DFT results

crystal, space group, case, functional, remark, principal ²⁷Al hyperfine value (smallest in size) [MHz], principal ²⁷Al hyperfine value (middle in size) [MHz], principal ²⁷Al hyperfine value (largest in size) [MHz]
wurtzite aluminum nitride, -, "complex formed by a Be substitutional on Al and a Hf substitutional on Al, charge -1, spin 1/2, about C1 symmetry, nucleus: Al with 4 N at 1.87 to 1.92 Å, 2.97 Å from the atom with the most spin", HSE06, the isotropic part lacks core polarization, -2.45, -2.55, 15.5
alpha-Al2O3, R-3c, "Hf on Al's site next to Si on Al's site, charge +1, spin 1/2, about C3 symmetry, nucleus: Al with 6 O at 1.81 to 2.01 Å, 3.8 Å from the atom with the most spin, mean of 3 alike", HSE06, this charge is never the stable one; the isotropic part lacks core polarization, 8.23, 8.69, 11.2